Computed values

interfacial N dangling bond backed by three Ga, with F added, in HfO2/GaN(0001), 1.2 Å into the GaN from its (000-1) nitrogen-face interface with HfO2 (interface 2) | HSE06 (remark: one site in one model; the passivant doesn't stay bonded at the defect; the defect moves or rebonds away from this site; this method missed its lab check) | isotropic N-14 hyperfine coupling of the atom with the most spin (charge state -1): 36.2 MHz
alpha-quartz silicon dioxide (space group P3221, no. 154), C–Ga defect pair (C(Si)–Ga(Si)), minimum-energy configuration at every charge state | r²SCAN (remark: not checked against measurements) | lowest principal value of the elastic dipole (positive if it expands the crystal) (charge -1, Fermi level at the valence band top): -6.6 eV | middle principal value of the elastic dipole (positive if it expands the crystal) (charge -1, Fermi level at the valence band top): -5.0 eV | highest principal value of the elastic dipole (positive if it expands the crystal) (charge -1, Fermi level at the valence band top): 0.5 eV
single adsorbed Al atom on Al(111) surface-alloyed with W to 25% of the top layer | RPBE (remark: not checked against measurements; the added element's arrangement is assumed) | hopping diffusion barrier in the easiest direction: 0.594 eV | barrier for exchange with a surface atom: 0.023 eV
Si27C18O45H54 model of porous organosilicate glass (SiCOH) with two methyls for every three silicon atoms, reaction Si-CH3 + H2S → Si-SH + CH4 of one molecule with one Si-CH3 bond, bond with min. ETS among those tested | r²SCAN+rVV10 (remark: barely checked against measurements; the glass is a bond-switching model; probably about 0.2 eV too low, to judge by coupled cluster on molecules) | activation barrier (from the molecule's lowest state beside the bond): 2.38 eV
fluorinated monoclinic HfO2(-111), with 18.3 F per nm², surface Hf atom (bonded to 4 F and 4 O; 2.2 Å below the adsorbate-free surface's top heavy atom) beside intact adsorbed AsH3, coverage 0.76 per nm² | r²SCAN ΔSCF on r²SCAN+rVV10 geometries (remark: its lab check passed, but had no case like this; the surface is metastable, as it has a lower form; a bond of the surface opens; less sure for a transition metal in a compound) | core-level Hf 4f7/2 binding-energy shift (relative to the substrate's own line): 0.99 eV | initial-state part of the Hf 4f7/2 shift (relative to the substrate's own line): 0.69 eV | final-state (screening) part of the Hf 4f7/2 shift (relative to the substrate's own line): 0.30 eV
hexagonal La2O3 (space group P-3m1), Ge on La's site next to interstitial H, charge +1, spin 1/2, about Cs symmetry, nucleus: O with 1 Ge at 1.88 Å and 3 La at 2.52 to 2.60 Å, 1.88 Å from the atom with the most spin | r²SCAN on HSE06 geometries (remark: this charge is never the stable one) | quadrupole coupling eQVzz/h of ¹⁷O: -4.75 MHz | net spin on the atom (in its Voronoi cell): 0.121 electrons
amorphous mixed oxide of indium, gallium and zinc in the atomic proportions 2:1:1, Zn atom (bonded to 4 O; 2.91 Å from the defect) at interstitial H (charge +1; as a hydroxyl; nearest metals Zn at 2.5 Å, In at 2.6 Å, Zn at 2.7 Å, Ga at 2.9 Å and Zn at 2.9 Å) | LAK on r²SCAN geometries (remark: such values missed their lab check; a learned potential made the glass; includes a lasting rearrangement of the glass) | quadrupole coupling C_Q of ⁶⁷Zn: -20.6 MHz
originally adsorbate-free bixbyite Y2O3(111) following oxygen-to-bromine exchange (3.1 O removed per nm², 2 Br added per O removed), reaction O(surface) + Br2(g) → 2 Br(surface) + 1/2 O2(g), in-plane supercell area: 1.94 nm2 | RPBE//r²SCAN+rVV10 (remark: not checked against measurements; a rebuilt layer, which a real surface needn't reach) | mean reaction energy (from zero up to this coverage): -0.69 eV
the gas-phase protolysis SiH2(N(CH3)2)(NH2) + NH3 → SiH(N(CH3)2)(NH2)2 + H2 | ωB97X-D3(BJ) | Si-H distance (reacting bond in the first reactant): 1.49 Å | Si-H Mayer bond order (reacting bond in the first reactant): 0.95 | Hirshfeld charge on the Si in the first reactant: 0.38 e | H-N distance (reacting bond in the second reactant): 1.01 Å | H-N Mayer bond order (reacting bond in the second reactant): 1.00
a-InGaZnO4 model prepared by cooling at 3 K/ps, Ga atom (bonded to 4 O; 2.32 Å from the defect) at an O vacancy holding two H (charge 0; as two H on metals; the missing O was bonded to 2 In and 2 Zn; nearest metals In at 2.0 Å, Zn at 2.0 Å, Zn at 2.2 Å, In at 2.7 Å and Ga at 3.3 Å) | HSE06 on r²SCAN geometries (remark: such values missed their lab check; a learned potential made the glass) | quadrupole coupling C_Q of ⁷¹Ga: -14.3 MHz
hydrogen transfer to the surface (SiH3CH3* → SiH2CH3* + H*) on Si-terminated C54-TiSi2(111) with an initial Cl adatom density of 10.3 nm⁻², periodic surface cell of 1.36 square nanometres | harmonic transition-state theory on r²SCAN+rVV10//rev-vdW-DF2 (remark: the same calculation in rev-vdW-DF2 missed its lab check on clean surfaces' barriers; the surface itself rearranges; the layer rearranges into a lower form than its reference; the layer has a lower arrangement that the search missed; the barrier may be too high, as the path starts above the reactants' lowest state; counts from the reactant's rearranged layer; the top may be too high, as its layer is in a higher form than the reactant's; may include a further rebuilding of the surface) | log10 of the forward rate constant in s⁻¹ (200 °C): -5.6 | log10 of the forward rate constant in s⁻¹ (300 °C): -2.7 | log10 of the forward rate constant in s⁻¹ (400 °C): -0.7
bare Mo(110) surface, C atom (bonded to H, 2 C and Hf; one of 7 alike) of intact adsorbed Hf(MeCp)2Me(OMe), areal coverage of 0.65 per square nanometer | PBEsol ΔSCF on r²SCAN+rVV10 geometries (remark: not checked against measurements; partly dissociated, with a bond stretched by over 18%; at best metastable, as a reacted form is lower) | core-level C 1s binding-energy shift (relative to C bonded to H, 2 C and Hf in gaseous Hf(MeCp)2Me(OMe), a weighted mean over 8 such atoms, after adding the adsorbate-free surface's work function): -0.36 eV
HfZrO4 (hafnium zirconate) (space group Pc, no. 7), Co-for-Hf substitution, polar orthorhombic phase, Hf and Zr in alternate (001) planes, charge -1, spin 2, about C1 symmetry, nucleus: O with 1 Co at 2.01 Å, 1 Hf at 2.02 Å and 1 Zr at 2.13 Å, 2.01 Å from the atom with the most spin | PBEsol on HSE06 geometries | isotropic ¹⁷O hyperfine coupling a: -14.4 MHz | axial ¹⁷O hyperfine coupling b (A∥ = a + 2b): -3.82 MHz | quadrupole coupling eQVzz/h of ¹⁷O: -2.09 MHz | net spin on the atom (in its Voronoi cell): 0.148 electrons
wurtzite aluminium nitride, Li–Sc defect pair (Li(Al)–Sc(Al)), charge -1, spin 1/2, about Cs symmetry, nucleus: N with 4 Al at 1.89 to 1.91 Å, 2.89 Å from the atom with the most spin, mean of 2 alike | HSE06 | principal ¹⁴N hyperfine value (smallest in size): 1.31 MHz | principal ¹⁴N hyperfine value (middle in size): 1.36 MHz | principal ¹⁴N hyperfine value (largest in size): 8.38 MHz | core-polarization part of the isotropic ¹⁴N hyperfine coupling: -2.18 MHz
organosilica glass (SiCOH) with equimolar CH3 and Si (model composition Si22C22O33H66), reaction Si-CH3 + HBr → Si-Br + CH4 of one molecule with one Si-CH3 bond, pre-reaction complex at one representative 1.84 Å Si–C bond, attacked Si coordinated by 3 O and 1 C, leaving C by 3 H and 1 Si at 109°, 112° and 112° to that bond | r²SCAN+rVV10 (remark: the glass is a bond-switching model) | distance from the attacked Si to the leaving C: 1.84 Å | distance from the attacked Si to the molecule's Br: 5.99 Å | distance from the molecule's Br to the transferred H: 1.46 Å | distance from the leaving C to the transferred H: 5.32 Å
orthorhombic (Pca2_1) Hf0.5Zr0.5O2(001) ferroelectric capacitor with N-terminated HfN(111) electrodes at zero bias, 8 cation planes thick, ordered alloy, rock-salt HfN strained to fit the film, abrupt single-domain model, polarization counted from cubic fluorite, at the interface that the polarization points toward | r²SCAN+rVV10 (remark: not checked against measurements; the electrode is strained by up to 5.3%; an electrode reconstructed; the film reconstructed here) | areal density of contacts from the film's Hf to the electrode's N: 2.5 per nm² | shortest length of contacts from the film's Hf to the electrode's N: 2.04 Å | mean length of contacts from the film's Hf to the electrode's N: 2.04 Å | areal density of contacts from the film's Zr to the electrode's N: 2.5 per nm² | shortest length of contacts from the film's Zr to the electrode's N: 2.07 Å | mean length of contacts from the film's Zr to the electrode's N: 2.20 Å
added B atom in a-TiB2, relaxation started from the biggest holes in the network, averaged over sites | PBEsol on r²SCAN geometries (remark: the same calculation in r2SCAN missed its lab check; a learned potential made the glass; the glass settled further at some sites; single hops understate the barrier to diffusion) | barrier of the easiest single hop: 1.22 eV | solution energy at the easiest hop's saddle (against bulk B): 0.75 eV
amorphous Ga-Zn oxide (Ga:Zn = 1:2), Zn atom (bonded to 5 O; to 4 O without the defect; 2.53 Å from the defect) at interstitial H (charge +1; as a hydroxyl; nearest metals Ga at 2.2 Å, Ga at 2.4 Å, Zn at 2.5 Å, Zn at 2.7 Å and Zn at 2.9 Å) | r²SCAN (remark: such values missed their lab check; a learned potential made the glass) | quadrupole coupling C_Q of ⁶⁷Zn: -19.8 MHz | field-gradient asymmetry η: 0.66
reaction 3 Ni(CH2CHCH2)2(g) + AlCl3(g) + 9/2 H2(g) → Ni3Al(s) + 6 CH3CHCH2(g) + 3 HCl(g) | CCSD(T) with measured sublimation enthalpies and rev-vdW-DF2's formation energy of the solid | reaction enthalpy at 298 K: -2.80 eV
a-Si3N4 surface model with NH2 and NH terminations (areal densities of 4.3 and 4.3 nm⁻², respectively), loss peak (mostly the scissor of NH2 bonded to Si; the higher in wavenumber of 2 such) in the infrared difference spectrum (after less before, reacting groups only, field normal to the surface, 20 cm-1 line width) of the step N-H* + Hf(NMe2)4 → N-Hf(NMe2)3* + HNMe2, slab model with a cell area of 1.2 nm² | r²SCAN+rVV10 (remark: such values missed their lab check in r2SCAN+rVV10; one small patch, and a learned potential made the glass; the product may have lower forms) | harmonic wavenumber: 1568 cm-1
gaseous SiMe2, name: dimethylsilicon | G0W0@ωB97X-D3(BJ)//ωB97X-D3(BJ) (remark: not checked against measurements) | binding energy of occupied level 6 (counted from the highest, with levels of like energy grouped): 22.1 eV | binding energy of occupied level 7 (counted from the highest, with levels of like energy grouped): 22.9 eV
HCOOH on the fluorinated anatase TiO2(101) surface, terminal F 5.2 nm⁻², bridging F 5.2 nm⁻², non-dissociative adsorption, θ = 0.86 nm⁻² | ωB97M-V//r²SCAN+rVV10 (remark: not checked against measurements) | adsorption energy (negative if bound): -0.49 eV
thermal ALD cycle [RhCl(CO)2]2/purge/O3/purge for Rh growth on Rh(100), doses: 10 Pa for 2 s then 100 Pa for 10 s, with 5 s purges | a mean-field microkinetic model on RPBE//rev-vdW-DF2 (worse than guessing on published processes) (remark: this model missed its lab check; the model has no sink for the precursor's carbon, so any that stays limits growth; saturation is unsure, as dense layers rebuild the surface; unlimited, CVD-like growth from an endless supply of gas) | net Rh growth per cycle (200 °C): 9.4 atoms/nm² | net Rh growth per cycle (300 °C): 330 atoms/nm²
adsorbed Zn monomer on two Zn monolayers grown pseudomorphically on Cu(100) | r²SCAN+rVV10 (remark: not checked against measurements; a lower route may have been missed; the adatom is metastable, as it's lower once it enters or rearranges the surface; it may sink or react before it hops; the adatom is partly embedded, or the surface buckles under it; the added element's arrangement is assumed) | barrier for exchange with a surface atom: 0.218 eV
F on O's site in amorphous In-Ga oxide (In:Ga = 1:2), at an O site originally bonded to Ga at 1.84 Å, Ga at 1.88 Å, In at 2.17 Å | r²SCAN (remark: a learned potential made the glass; not checked against measurements; one site in one model) | Fermi level, counted upwards from the conduction band minimum, at which the ion takes two electrons and parts into a neutral O vacancy and a distant ion (charge +1): 0.63 eV
Zn diffusion along the coincidence interface of Cu(111) with N-terminated WC-type TaN(0001), near-coincidence 4:3 cell, rotated through 30°, TaN layer under -0.6% and -0.6% in-plane strain | r²SCAN (remark: this method missed its lab check; an idealized interface) | migration barrier of the pair of substitutional Zn and a vacancy on Cu sites (along [-101]): 0.55 eV | migration barrier of the pair of substitutional Zn and a vacancy on Cu sites (along [1-21]): 0.55 eV
(100) surface of MgO, initially bare, where 2.8 O per nm² are each replaced by 2 F, recoil ejection of MgF from the surface, kick along the outward normal to the group MgF as a whole with ligands that it shared with its neighbours, which has 3 Mg-F and 1 F-Mg bonds to the surface and whose Mg is outermost, 1.41 nm² cell at 0 K, one trajectory after a recoil of 15.66 eV | r²SCAN molecular dynamics | magnetic moment within the MgF's atomic spheres (at 55.77 fs): 0.00 μB | magnetic moment within the MgF's atomic spheres (at 68.11 fs): 0.00 μB | magnetic moment within the MgF's atomic spheres (at 83.94 fs): 0.00 μB | magnetic moment within the MgF's atomic spheres (at 100.04 fs): 0.09 μB
alpha-Al2O3 (space group R-3c), Be on Al's site, charge 0, spin 1/2, about C1 symmetry, nucleus: Al with 6 O at 1.85 to 1.97 Å, 3.35 Å from the atom with the most spin | r²SCAN on HSE06 geometries | quadrupole coupling eQVzz/h of ²⁷Al: 1.68 MHz | net spin on the atom (in its Voronoi cell): -0.001 electrons
fcc Au with Sn in place of Au at its Σ7 (321)[-111] symmetric tilt grain boundary, Sn boundary coverage Γ = 1/(0.32 nm²), extension normal to the boundary at 0 K with the in-plane lattice clamped, bicrystal with 44 sites, least width 5.1 Å and 12 Å between adjacent boundaries, its length with clean boundaries defining zero strain | r²SCAN | distance between the Au-Au neighbours that the load stretches most (at the highest stress): 3.92 Å | radius of the largest void, to the nearest nucleus (at the highest stress): 2.5 Å | largest lateral slip between neighbouring atoms (at the highest stress): 0.6 Å
amorphous In2O3, In atom (bonded to 5 O; 3.51 Å from the defect) at interstitial H (charge -1; as H on metal; nearest metals In at 1.9 Å, In at 2.1 Å, In at 2.9 Å, In at 3.3 Å and In at 3.4 Å) | r²SCAN (remark: such values missed their lab check, which had only other elements; a learned potential made the glass; usually not the lowest form at this charge; the sign means little, as η is near 1) | quadrupole coupling C_Q of ¹¹⁵In: 142 MHz | field-gradient asymmetry η: 0.98
a free-standing (001) film of 6 cation layers cut from polar orthorhombic (Pca21) ZrO2, polar axis c, 1×2 cell, with 2 × (OH⁻ added on the positive face and H⁺ added on the negative face), doped with 1 Ba for Zr and 1 O vacancy per 53 Å² cell, dopants in the outermost cation layer at the polarization's positive face | r²SCAN+rVV10 (remark: not checked against measurements; includes a lasting rearrangement of the host; sensitive to the arrangement of H) | change on doping in the vacuum-level step (polarization's positive face minus polarization's negative face): 0.29 eV
I adsorbed on clean Ru(10-10), coverage 6.5 nm⁻², removal of one surface atom as Ru(g), in-plane supercell area: 0.92 nm2 | rev-vdW-DF2//r²SCAN+rVV10 (remark: not checked against measurements; an upper bound; its electronic state is in doubt; r2SCAN+rVV10's magnetism here may be an artefact) | removal energy (at the easiest site found, with any ligands taken from the surface): 8.01 eV